First-principles data

Within DFT (r2SCAN), CaAl12Si4O27(11-22) surface in P-3, trigonal (top layer O (out of 3 O), then half a plane of O, 2 O (out of 3 O) and O, from the bulk band edges) is found to have an electron affinity of 1.67 eV.
Within r²SCAN+rVV10, the (10-11) surface plane of Ba3Al3P5 (barium aluminum phosphide) in R-3c, rhombohedral (top layer Al, then Al and P, from the bulk band edges) is found to have an electron affinity of 3.07 eV.